gaseous Pt(cod), name: (1,5-cyclooctadiene)platinum | ωB97M-V//ωB97X-D3(BJ) | Pt 6s weight in the excess-electron MO of the relaxed anion 57 % | C 2p weight in the excess-electron MO of the relaxed anion 10 % | Pt 5d weight in the excess-electron MO of the relaxed anion 10 % | fraction of the relaxed anion's excess-electron orbital outside the occupied free-atom shells 19 % | r$_{rms}$ of the extra electron's orbital in the relaxed anion 2.4 Å